Calculated properties

tetragonal Ru7GeSi6 [P4/mmm, no. 123] | MACE-MPA-0 (machine-learned potential) | Voigt–Reuss–Hill shear modulus: 110.9 GPa | VRH-averaged elastic modulus E: 296.3 GPa | elastic stiffness c11: 532.0 GPa | elastic stiffness c12: 182.8 GPa | elastic stiffness c13: 195.2 GPa | elastic stiffness c33: 502.9 GPa
monoclinic tantalum niobium gallium carbide TaNbGaC [Pm, no. 6] | MVS | computed band-gap energy: 0.00 eV
monoclinic C12H16CdN2S8 [C2/m, no. 12], biaxial ε∥ = -1.6%, (010) plane | r²SCAN+rVV10 | volume: 13.4 Å³ per atom
orthorhombic intermetallic MnRhNi6 [Fmmm, no. 69] | DFT (PBEsol) | mean density of states in a window of roughly ±0.2 eV centred on EF: 1.485 states/eV per atom | spin polarisation of the electronic states near the Fermi level: -29.87 % | largest single-site spin moment (m_max): 3.176 μ_B